HISS predicts that V_O defect in the interface region of HfO₂ on GaAs(110) (4.2 Å from the upper (110) face of GaAs, interface 1, into amorphous HfO₂, 4 Hf bonded) (remark: one site in one model; the glass itself may hold the carrier; includes a wider rearrangement of the stack; the same calculation in HSE06 missed its lab check) has a transition level above valence band of GaAs (0/-1) of 1.60 eV. r²SCAN gives the oxygen vacancy near the interface between Al₂O₃ and Ga-terminated GaAs(001) (0.1 Å into the amorphous Al2O3 from interface 2, the lower cation-terminated (001) face of GaAs against Al2O3, at a site bonded to 1 Al + 2 Ga) (remark: one site in one model; one charge is only metastable; the same calculation in HSE06 missed its lab check) a transition level above valence band of GaAs (+1/0) of -0.42 eV.